Within rVV10, C₃H₃BrN₂O₃ (space group P2₁/m, no. 11) is found to have a volume of 12 A^3/atom.